Relaxed structures from a DFT study of dicobalt hexacarbonyl tert-butylacetylene adsorbed on Ge(100)-(2×1), with one Cl on each dimer atom

They can include metastable forms and reference structures, such as a clean host or a free molecule. Learned potentials proposed many of the starting structures, and made any amorphous part.

A slab (C12Cl8Co2Ge56H26O6), relaxed in r2SCAN+rVV10 with the first 32 atoms held:
110
Lattice="11.3135 0 0 0 11.3135 0 0 0 35" pbc="T T F"
H 3.676 0.848 5.005
H 9.331 0.846 5
H 4.809 1.98 5.005
H 10.467 1.982 5
H 0.846 3.675 5
H 6.505 3.676 5.005
H 1.982 4.811 5
H 7.637 4.809 5.005
H 3.675 6.503 5
H 9.333 6.505 5.005
H 4.811 7.639 5
H 10.465 7.637 5.005
H 0.848 9.333 5.005
H 6.503 9.331 5
H 1.98 10.465 5.005
H 7.639 10.467 5
Ge 2.828 0 5.937
Ge 8.485 0 5.937
Ge 0 2.828 5.937
Ge 5.657 2.828 5.937
Ge 2.828 5.657 5.937
Ge 8.485 5.657 5.937
Ge 0 8.485 5.937
Ge 5.657 8.485 5.937
Ge 1.414 1.414 7.351
Ge 7.071 1.414 7.351
Ge 4.243 4.243 7.351
Ge 9.899 4.243 7.351
Ge 1.414 7.071 7.351
Ge 7.071 7.071 7.351
Ge 4.243 9.899 7.351
Ge 9.899 9.899 7.351
Ge 11.294 0.019 8.757
Ge 2.809 2.848 8.757
Ge 8.503 2.811 8.758
Ge 0.02 5.636 8.758
Ge 5.637 5.677 8.758
Ge 2.849 8.465 8.757
Ge 8.467 8.503 8.758
Ge 5.675 11.295 8.758
Ge 4.242 1.416 10.094
Ge 7.07 4.245 10.095
Ge 9.9 7.069 10.093
Ge 1.416 9.898 10.091
Ge 9.9 1.416 10.24
Ge 1.416 4.243 10.245
Ge 4.242 7.068 10.244
Ge 7.069 9.897 10.24
Ge 2.827 0 11.465
Ge 5.653 2.834 11.469
Ge 8.485 5.658 11.471
Ge 0.007 8.479 11.464
Ge 8.485 0 11.688
Ge 0.001 2.829 11.697
Ge 2.829 5.655 11.704
Ge 5.656 8.482 11.697
Ge 1.476 1.35 13.009
Ge 7.006 1.475 12.998
Ge 4.305 4.18 13.022
Ge 9.838 4.306 13.011
Ge 7.131 7.006 13.015
Ge 1.352 7.132 13.018
Ge 9.963 9.834 12.992
Ge 4.175 9.957 13.004
Ge 5.133 0.519 14.246
Ge 0.519 10.784 14.249
Ge 3.349 2.3 14.268
Ge 7.96 3.346 14.252
Ge 6.181 5.134 14.278
Ge 10.786 6.181 14.269
Ge 9.009 7.971 14.254
Ge 2.307 9.008 14.271
Cl 2.837 2.794 16.297
Cl 8.49 2.797 16.27
Cl 5.703 5.653 16.305
Cl 11.288 5.666 16.297
Cl 2.828 8.524 16.297
Cl 8.516 8.542 16.27
Cl 5.672 11.311 16.264
Cl 11.292 11.298 16.268
H 8.295 0.088 17.595
H 10.667 1.895 18.304
C 8.239 0.059 18.672
O 5.692 2.717 18.752
H 8.664 3.25 19.077
O 11.214 9.13 19.064
C 6.133 1.781 19.237
O 7.078 7.637 19.193
O 4.638 9.798 19.239
C 10.931 1.671 19.339
H 0.104 0.695 19.372
C 10.193 9.485 19.437
C 7.677 8.563 19.49
C 5.484 10.516 19.509
H 0.339 2.419 19.677
C 8.736 0.638 19.776
Co 6.799 0.325 19.95
Co 8.614 9.998 19.993
C 9.009 3.078 20.098
C 9.687 1.707 20.239
H 9.726 3.863 20.35
H 8.155 3.164 20.771
C 6.589 0.646 21.691
C 10.101 1.498 21.696
H 10.662 0.57 21.813
C 8.776 9.82 21.76
H 10.736 2.323 22.022
H 9.231 1.46 22.354
O 6.466 0.872 22.804
O 8.869 9.71 22.893

A slab (C12Cl8Co2Ge56H26O6), relaxed in r2SCAN+rVV10 with the first 32 atoms held:
110
Lattice="11.3135 0 0 0 11.3135 0 0 0 35" pbc="T T F"
H 3.676 0.848 5.005
H 9.331 0.846 5
H 4.809 1.98 5.005
H 10.467 1.982 5
H 0.846 3.675 5
H 6.505 3.676 5.005
H 1.982 4.811 5
H 7.637 4.809 5.005
H 3.675 6.503 5
H 9.333 6.505 5.005
H 4.811 7.639 5
H 10.465 7.637 5.005
H 0.848 9.333 5.005
H 6.503 9.331 5
H 1.98 10.465 5.005
H 7.639 10.467 5
Ge 2.828 0 5.937
Ge 8.485 0 5.937
Ge 0 2.828 5.937
Ge 5.657 2.828 5.937
Ge 2.828 5.657 5.937
Ge 8.485 5.657 5.937
Ge 0 8.485 5.937
Ge 5.657 8.485 5.937
Ge 1.414 1.414 7.351
Ge 7.071 1.414 7.351
Ge 4.243 4.243 7.351
Ge 9.899 4.243 7.351
Ge 1.414 7.071 7.351
Ge 7.071 7.071 7.351
Ge 4.243 9.899 7.351
Ge 9.899 9.899 7.351
Ge 11.294 0.02 8.758
Ge 2.808 2.848 8.757
Ge 8.505 2.809 8.758
Ge 0.02 5.636 8.758
Ge 5.638 5.676 8.757
Ge 2.847 8.466 8.758
Ge 8.466 8.504 8.757
Ge 5.676 11.294 8.757
Ge 4.242 1.414 10.092
Ge 7.072 4.242 10.093
Ge 9.899 7.069 10.092
Ge 1.413 9.9 10.095
Ge 9.903 1.417 10.245
Ge 1.412 4.239 10.244
Ge 4.239 7.068 10.241
Ge 7.073 9.9 10.24
Ge 2.826 0.004 11.469
Ge 5.655 2.829 11.464
Ge 8.49 5.652 11.468
Ge 11.309 8.485 11.466
Ge 8.487 0.002 11.694
Ge 0.001 2.83 11.708
Ge 2.824 5.652 11.697
Ge 5.657 8.483 11.687
Ge 1.48 1.351 13.023
Ge 7.012 1.482 13.002
Ge 4.302 4.174 13.009
Ge 9.836 4.308 13.024
Ge 7.133 7.006 12.996
Ge 1.34 7.126 13.005
Ge 9.961 9.838 13.01
Ge 4.184 9.96 12.998
Ge 6.177 5.135 14.249
Ge 2.307 9 14.238
Ge 5.147 0.514 14.251
Ge 3.362 2.299 14.276
Ge 7.958 3.351 14.271
Ge 10.783 6.188 14.282
Ge 8.994 7.969 14.257
Ge 0.525 10.784 14.268
Cl 2.866 2.818 16.304
Cl 8.444 2.841 16.3
Cl 5.652 5.677 16.267
Cl 11.309 5.696 16.303
Cl 2.843 8.455 16.254
Cl 8.411 8.517 16.257
Cl 0.025 11.269 16.304
Cl 5.716 11.288 16.255
H 5.42 8.286 17.582
H 3.622 10.679 18.252
O 2.744 5.689 18.617
C 5.409 8.226 18.659
H 2.204 8.695 18.987
C 3.66 6.127 19.144
O 7.649 11.177 19.126
O 9.091 7.004 19.229
C 3.804 10.936 19.296
H 4.778 0.11 19.368
O 6.92 4.577 19.352
C 8.176 7.621 19.524
C 7.284 10.155 19.491
H 3.044 0.342 19.611
C 6.207 5.445 19.559
C 4.803 8.726 19.747
Co 5.084 6.784 19.923
Co 6.748 8.575 20.018
C 2.359 9.026 20.015
C 3.735 9.688 20.189
H 1.577 9.748 20.26
H 2.252 8.165 20.677
C 4.679 6.587 21.649
C 3.916 10.094 21.651
C 6.888 8.707 21.791
H 4.85 10.639 21.792
H 3.094 10.743 21.96
H 3.924 9.223 22.308
O 4.397 6.47 22.75
O 6.971 8.777 22.928

A slab (C12Cl8Co2Ge56H26O6), relaxed in r2SCAN+rVV10 with the first 32 atoms held:
110
Lattice="11.3135 0 0 0 11.3135 0 0 0 35" pbc="T T F"
H 3.676 0.848 5.005
H 9.331 0.846 5
H 4.809 1.98 5.005
H 10.467 1.982 5
H 0.846 3.675 5
H 6.505 3.676 5.005
H 1.982 4.811 5
H 7.637 4.809 5.005
H 3.675 6.503 5
H 9.333 6.505 5.005
H 4.811 7.639 5
H 10.465 7.637 5.005
H 0.848 9.333 5.005
H 6.503 9.331 5
H 1.98 10.465 5.005
H 7.639 10.467 5
Ge 2.828 0 5.937
Ge 8.485 0 5.937
Ge 0 2.828 5.937
Ge 5.657 2.828 5.937
Ge 2.828 5.657 5.937
Ge 8.485 5.657 5.937
Ge 0 8.485 5.937
Ge 5.657 8.485 5.937
Ge 1.414 1.414 7.351
Ge 7.071 1.414 7.351
Ge 4.243 4.243 7.351
Ge 9.899 4.243 7.351
Ge 1.414 7.071 7.351
Ge 7.071 7.071 7.351
Ge 4.243 9.899 7.351
Ge 9.899 9.899 7.351
Ge 11.295 0.019 8.758
Ge 2.808 2.849 8.757
Ge 8.504 2.81 8.757
Ge 0.02 5.638 8.757
Ge 5.636 5.677 8.758
Ge 2.848 8.465 8.758
Ge 8.466 8.505 8.757
Ge 5.676 11.295 8.756
Ge 4.242 1.415 10.091
Ge 7.069 4.243 10.093
Ge 9.9 7.071 10.092
Ge 1.415 9.899 10.095
Ge 9.902 1.417 10.241
Ge 1.416 4.246 10.243
Ge 4.239 7.069 10.245
Ge 7.069 9.898 10.24
Ge 2.832 0 11.466
Ge 5.65 2.833 11.466
Ge 8.486 5.657 11.464
Ge 0.002 8.482 11.469
Ge 8.484 0.002 11.687
Ge 0.004 2.833 11.696
Ge 2.827 5.655 11.707
Ge 5.654 8.484 11.695
Ge 1.488 1.359 13.005
Ge 7.008 1.479 12.994
Ge 4.305 4.177 13.023
Ge 9.84 4.311 13.007
Ge 7.13 7.005 13.003
Ge 1.348 7.134 13.023
Ge 9.958 9.838 12.998
Ge 4.18 9.961 13.011
Ge 7.964 3.351 14.245
Ge 0.519 10.799 14.239
Ge 5.149 0.516 14.258
Ge 3.358 2.297 14.282
Ge 6.183 5.135 14.269
Ge 10.781 6.186 14.275
Ge 8.996 7.97 14.253
Ge 2.302 9.016 14.269
Cl 11.291 0.03 16.255
Cl 2.832 2.789 16.304
Cl 8.489 2.809 16.261
Cl 5.695 5.643 16.297
Cl 11.277 5.663 16.301
Cl 2.8 8.528 16.305
Cl 8.437 8.508 16.261
Cl 5.734 11.282 16.257
H 8.688 0.219 17.585
H 10.515 9.173 18.282
O 0.018 2.855 18.619
C 8.694 0.289 18.661
H 0.591 11.183 19
C 10.415 2.413 19.142
O 6.5 8.623 19.135
O 4.972 1.441 19.236
O 7.116 3.907 19.299
C 10.334 8.923 19.328
H 9.366 8.424 19.402
C 5.906 0.851 19.525
C 7.847 3.058 19.524
C 6.847 9.652 19.497
H 11.103 8.216 19.651
C 9.304 11.121 19.756
Co 8.992 1.746 19.915
C 0.438 10.86 20.031
Co 7.355 11.242 20.018
C 10.385 10.179 20.209
H 1.229 10.151 20.284
H 0.532 0.414 20.686
C 9.38 1.969 21.641
C 10.207 9.787 21.675
H 9.281 9.23 21.821
C 7.214 11.118 21.792
H 11.038 9.153 21.992
H 10.186 10.665 22.323
O 9.65 2.104 22.743
O 7.129 11.054 22.929

A slab (C12Cl8Co2Ge56H26O6), relaxed in r2SCAN+rVV10 with the first 32 atoms held:
110
Lattice="11.3135 0 0 0 11.3135 0 0 0 35" pbc="T T F"
H 3.676 0.848 5.005
H 9.331 0.846 5
H 4.809 1.98 5.005
H 10.467 1.982 5
H 0.846 3.675 5
H 6.505 3.676 5.005
H 1.982 4.811 5
H 7.637 4.809 5.005
H 3.675 6.503 5
H 9.333 6.505 5.005
H 4.811 7.639 5
H 10.465 7.637 5.005
H 0.848 9.333 5.005
H 6.503 9.331 5
H 1.98 10.465 5.005
H 7.639 10.467 5
Ge 2.828 0 5.937
Ge 8.485 0 5.937
Ge 0 2.828 5.937
Ge 5.657 2.828 5.937
Ge 2.828 5.657 5.937
Ge 8.485 5.657 5.937
Ge 0 8.485 5.937
Ge 5.657 8.485 5.937
Ge 1.414 1.414 7.351
Ge 7.071 1.414 7.351
Ge 4.243 4.243 7.351
Ge 9.899 4.243 7.351
Ge 1.414 7.071 7.351
Ge 7.071 7.071 7.351
Ge 4.243 9.899 7.351
Ge 9.899 9.899 7.351
Ge 11.294 0.02 8.758
Ge 2.808 2.848 8.757
Ge 8.505 2.808 8.758
Ge 0.02 5.637 8.758
Ge 5.638 5.676 8.758
Ge 2.846 8.466 8.758
Ge 8.466 8.504 8.757
Ge 5.676 11.294 8.757
Ge 4.242 1.414 10.092
Ge 7.072 4.242 10.093
Ge 9.899 7.07 10.092
Ge 1.413 9.9 10.095
Ge 9.902 1.417 10.245
Ge 1.412 4.239 10.244
Ge 4.239 7.068 10.241
Ge 7.073 9.901 10.24
Ge 2.826 0.004 11.469
Ge 5.656 2.829 11.465
Ge 8.491 5.652 11.467
Ge 11.31 8.486 11.467
Ge 8.487 0.002 11.695
Ge 0.001 2.83 11.708
Ge 2.824 5.653 11.697
Ge 5.657 8.483 11.687
Ge 1.48 1.351 13.023
Ge 7.011 1.481 13.003
Ge 4.302 4.175 13.009
Ge 9.836 4.308 13.025
Ge 7.133 7.006 12.995
Ge 1.341 7.126 13.006
Ge 9.961 9.838 13.011
Ge 4.183 9.96 12.998
Ge 6.177 5.136 14.248
Ge 2.308 9 14.24
Ge 5.145 0.515 14.252
Ge 3.361 2.299 14.275
Ge 7.957 3.351 14.272
Ge 10.783 6.188 14.282
Ge 8.993 7.969 14.257
Ge 0.526 10.784 14.269
Cl 2.866 2.816 16.304
Cl 8.445 2.842 16.3
Cl 5.652 5.681 16.265
Cl 11.307 5.697 16.305
Cl 2.847 8.458 16.257
Cl 8.408 8.515 16.257
Cl 0.029 11.271 16.305
Cl 5.705 11.29 16.259
H 5.441 8.297 17.583
H 3.61 10.662 18.266
O 2.8 5.672 18.643
C 5.437 8.235 18.66
H 2.226 8.658 19.006
O 7.643 11.213 19.101
C 3.716 6.117 19.162
O 9.156 7.075 19.246
O 7.009 4.616 19.318
C 3.796 10.92 19.309
H 4.764 0.106 19.375
C 6.282 5.469 19.54
C 8.225 7.673 19.528
C 7.292 10.189 19.472
H 3.029 0.315 19.631
C 4.829 8.726 19.752
Co 5.142 6.788 19.925
Co 6.779 8.605 20.011
C 2.383 8.989 20.033
C 3.75 9.671 20.201
H 1.593 9.699 20.286
H 2.293 8.125 20.694
C 4.767 6.582 21.656
C 3.933 10.075 21.663
C 6.928 8.751 21.783
H 4.86 10.634 21.799
H 3.104 10.711 21.978
H 3.958 9.202 22.317
O 4.51 6.46 22.762
O 7.023 8.832 22.918

A slab (C12Cl8Co2Ge56H26O6), relaxed in r2SCAN+rVV10 with the first 32 atoms held:
110
Lattice="11.3135 0 0 0 11.3135 0 0 0 35" pbc="T T F"
H 3.676 0.848 5.005
H 9.331 0.846 5
H 4.809 1.98 5.005
H 10.467 1.982 5
H 0.846 3.675 5
H 6.505 3.676 5.005
H 1.982 4.811 5
H 7.637 4.809 5.005
H 3.675 6.503 5
H 9.333 6.505 5.005
H 4.811 7.639 5
H 10.465 7.637 5.005
H 0.848 9.333 5.005
H 6.503 9.331 5
H 1.98 10.465 5.005
H 7.639 10.467 5
Ge 2.828 0 5.937
Ge 8.485 0 5.937
Ge 0 2.828 5.937
Ge 5.657 2.828 5.937
Ge 2.828 5.657 5.937
Ge 8.485 5.657 5.937
Ge 0 8.485 5.937
Ge 5.657 8.485 5.937
Ge 1.414 1.414 7.351
Ge 7.071 1.414 7.351
Ge 4.243 4.243 7.351
Ge 9.899 4.243 7.351
Ge 1.414 7.071 7.351
Ge 7.071 7.071 7.351
Ge 4.243 9.899 7.351
Ge 9.899 9.899 7.351
Ge 11.293 0.02 8.758
Ge 2.81 2.846 8.758
Ge 8.505 2.808 8.757
Ge 0.019 5.638 8.757
Ge 5.638 5.676 8.758
Ge 2.847 8.467 8.757
Ge 8.464 8.506 8.758
Ge 5.677 11.294 8.758
Ge 4.243 1.412 10.095
Ge 7.072 4.241 10.092
Ge 9.898 7.072 10.092
Ge 1.413 9.9 10.094
Ge 9.897 1.413 10.245
Ge 1.412 4.24 10.24
Ge 4.244 7.074 10.24
Ge 7.072 9.902 10.245
Ge 5.662 2.823 11.467
Ge 8.485 5.656 11.465
Ge 11.307 8.49 11.466
Ge 2.828 11.311 11.471
Ge 8.485 0.001 11.705
Ge 11.311 2.827 11.697
Ge 2.828 5.657 11.687
Ge 5.657 8.487 11.697
Ge 1.474 1.349 13.009
Ge 7.008 1.478 13.023
Ge 4.307 4.181 12.994
Ge 9.834 4.305 13.009
Ge 7.137 7.011 13.004
Ge 1.349 7.135 12.994
Ge 9.961 9.837 13.02
Ge 4.182 9.962 13.016
Ge 3.354 2.311 14.245
Ge 6.175 5.139 14.248
Ge 10.793 6.182 14.25
Ge 5.131 0.522 14.276
Ge 7.961 3.358 14.272
Ge 9.006 7.96 14.272
Ge 2.304 8.998 14.256
Ge 0.527 10.789 14.27
Cl 5.608 0.009 16.305
Cl 2.832 2.867 16.262
Cl 8.471 2.864 16.301
Cl 0.016 5.655 16.266
Cl 5.622 5.672 16.26
Cl 2.794 8.43 16.273
Cl 8.484 8.443 16.297
Cl 0.027 11.309 16.297
H 2.911 5.58 17.569
H 0.674 3.591 18.212
C 2.966 5.577 18.646
O 5.652 3.029 18.719
H 2.748 2.337 19.005
O 11.163 7.614 19.122
C 0.384 3.777 19.248
C 5.164 3.944 19.2
O 6.445 7.348 19.201
H 11.149 4.719 19.292
O 3.885 9.366 19.28
C 5.656 6.569 19.478
C 0.895 7.314 19.476
C 3.349 8.393 19.549
H 11.022 2.978 19.562
C 2.506 4.937 19.732
Co 4.42 5.359 19.918
C 2.378 2.479 20.022
Co 2.508 6.886 20.008
C 1.616 3.804 20.166
H 1.71 1.648 20.257
H 3.227 2.439 20.707
C 1.17 3.969 21.618
H 0.553 4.861 21.739
C 4.651 5.028 21.654
C 2.341 7.005 21.779
H 0.58 3.103 21.925
H 2.028 4.049 22.288
O 4.784 4.799 22.765
O 2.248 7.08 22.914

A slab (C12Cl8Co2Ge56H26O6), relaxed in r2SCAN+rVV10 with the first 32 atoms held:
110
Lattice="11.3135 0 0 0 11.3135 0 0 0 35" pbc="T T F"
H 3.676 0.848 5.005
H 9.331 0.846 5
H 4.809 1.98 5.005
H 10.467 1.982 5
H 0.846 3.675 5
H 6.505 3.676 5.005
H 1.982 4.811 5
H 7.637 4.809 5.005
H 3.675 6.503 5
H 9.333 6.505 5.005
H 4.811 7.639 5
H 10.465 7.637 5.005
H 0.848 9.333 5.005
H 6.503 9.331 5
H 1.98 10.465 5.005
H 7.639 10.467 5
Ge 2.828 0 5.937
Ge 8.485 0 5.937
Ge 0 2.828 5.937
Ge 5.657 2.828 5.937
Ge 2.828 5.657 5.937
Ge 8.485 5.657 5.937
Ge 0 8.485 5.937
Ge 5.657 8.485 5.937
Ge 1.414 1.414 7.351
Ge 7.071 1.414 7.351
Ge 4.243 4.243 7.351
Ge 9.899 4.243 7.351
Ge 1.414 7.071 7.351
Ge 7.071 7.071 7.351
Ge 4.243 9.899 7.351
Ge 9.899 9.899 7.351
Ge 11.293 0.02 8.757
Ge 2.808 2.849 8.757
Ge 8.504 2.81 8.758
Ge 0.018 5.638 8.758
Ge 5.638 5.676 8.758
Ge 2.848 8.465 8.757
Ge 8.466 8.504 8.757
Ge 5.677 11.294 8.757
Ge 4.245 1.418 10.091
Ge 7.073 4.246 10.096
Ge 9.895 7.069 10.095
Ge 1.412 9.897 10.091
Ge 9.899 1.415 10.243
Ge 1.413 4.243 10.242
Ge 4.243 7.069 10.242
Ge 7.072 9.899 10.242
Ge 2.829 0 11.457
Ge 5.657 2.833 11.468
Ge 8.486 5.656 11.477
Ge 11.308 8.484 11.466
Ge 8.485 0.001 11.696
Ge 11.31 2.833 11.698
Ge 2.828 5.655 11.696
Ge 5.661 8.48 11.695
Ge 1.478 1.351 12.996
Ge 7.013 1.483 13.006
Ge 4.306 4.182 13.014
Ge 9.836 4.306 13.023
Ge 7.135 7.007 13.02
Ge 1.344 7.129 13.003
Ge 9.956 9.833 13.01
Ge 4.182 9.961 12.995
Ge 5.136 0.523 14.242
Ge 2.303 9.008 14.236
Ge 0.523 10.793 14.246
Ge 3.351 2.299 14.252
Ge 7.963 3.347 14.28
Ge 6.178 5.134 14.276
Ge 10.795 6.179 14.28
Ge 9.007 7.964 14.278
Cl 0.029 0.013 16.271
Cl 5.654 0.009 16.268
Cl 2.84 2.782 16.285
Cl 8.478 2.814 16.296
Cl 0.021 5.66 16.292
Cl 5.643 5.662 16.293
Cl 2.825 8.483 16.26
Cl 8.482 8.5 16.293
H 2.935 11.162 17.644
H 5.123 9.072 18.157
C 2.911 11.11 18.72
O 0.123 8.667 18.762
H 3.02 7.847 18.94
C 5.438 9.189 19.196
O 6.162 1.626 19.294
O 10.866 1.663 19.269
C 0.664 9.54 19.264
H 6.031 10.102 19.277
O 2.232 3.584 19.382
H 6.081 8.345 19.458
C 0.3 0.854 19.573
C 5.094 1.377 19.621
C 2.703 2.581 19.665
C 3.369 10.406 19.767
C 3.412 7.934 19.955
Co 1.477 10.9 20.009
Co 3.454 1.028 20.12
H 4.054 7.072 20.146
C 4.224 9.226 20.137
H 2.573 7.898 20.651
C 4.696 9.316 21.588
H 5.343 10.182 21.735
C 1.243 10.533 21.739
C 3.619 1.094 21.894
H 5.261 8.42 21.851
H 3.851 9.398 22.274
O 1.105 10.277 22.844
O 3.715 1.135 23.032
